We ran hybrid DFT (HSE06) on K3Li4Lu7O16Sn (R3m) and found that its density is 6.56 g/cc and its decomposition energy (negative if stable) is 67 meV atom⁻¹.

When BBa3Ir (P4/nmm) is calculated with a learned potential, on a structure that the potential relaxed and DFT didn't, the MLIP-relaxed volume (no DFT relaxation) is 36.90 A^3/atom, the MLIP formation energy (MLIP-relaxed structure, no DFT relaxation) is -0.187 eV/atom and the machine-learned force field energy above the hull of competing phases (MLFF-optimised geometry, not optimised by DFT) is 66 meV atom⁻¹.

We ran DFT (r2SCAN) on K6Na6O6W (R-3) and found that its magnetization M is 0.00 μ_B/atom.

We ran Boltzmann equation in PET-OMat, on a structure that the potential relaxed and DFT didn't on BaCaMgN4W (P2_1/c) (temperature: 300) and found that its average phonon thermal conductivity at room temperature from Boltzmann transport with an ML potential is 1.86 W m-1 K-1, its lattice contribution to the thermal conductivity at room temperature, maximum over all directions (Boltzmann transport, machine-learnt potential) is 2.40 W m-1 K-1, its phonon thermal conductivity κph in the direction where it is lowest, from the Boltzmann equation with an ML potential at room temperature is 1.31 W m-1 K-1, its κph anisotropy ratio (max/min, 300 K, MLFF + BTE) is 1.84, its MLIP-BTE average κ_lat at room temperature with no isotope scattering is 1.87 W m-1 K-1 and its MLIP-BTE average phonon linewidth normalized by frequency at room temperature is 3.23 %.

When a (031)-oriented K5Te surface (Pmmn) is calculated with DFT (r2SCAN) (remark: perhaps lowered by a distortion), the surface energy γ is 0.11 J m-2.

We ran r²SCAN+rVV10 on WFeSi (F-43m) and found that its bulk elastic modulus is 256 GPa.

We ran r²SCANh on Au3Ga4NaS8 (Pbam) (remark: without LO-TO splitting) and found that its highest phonon wavenumber at q = 0 (without LO–TO splitting) is 405 cm-1.

When ZrZn (Pm-3m) is calculated with DFT (r2SCAN), the spin polarization of the current (negative for minority spin) is 0.00 %, the ħω_p (minimum over directions) is 1.90 eV, the free-carrier plasma frequency along the direction where it is highest is 1.90 eV, the resistivity × mean free path (ρλ) is 57.7 10⁻¹⁶ Ω m², the ρ × λ (best axis) is 57.7 10⁻¹⁶ Ω m² and the highest ρλ among the transport axes is 57.7 10⁻¹⁶ Ω m².